PBEsol gives the (010) face of monoclinic NaMoO3F (P21/m) (t_film = 3.7 Å) an IP of 8.07 eV.

EV93 predicts that the neutral point defect Kr_i in anticotunnite Cs2S (simulation box of 48 atoms) has a calculated largest eigenvalue gap in the neighborhood of the Fermi level of 2.943 eV and a calculated energy gap between occupied and unoccupied states of 2.943 eV.

WC predicts that a neutral Te vacancy (site 2 of 2) in Ge4SeTe3 (Cm) (24-atom cell) has a calculated largest eigenvalue gap in the neighborhood of the Fermi level of 0.261 eV and a calculated energy gap between occupied and unoccupied states of 0.261 eV.

PBEsol predicts that orthorhombic SrLa5Au6 (Cmmm) (remark: without LO-TO splitting) has a top zone-centre optical mode of 130 1/cm.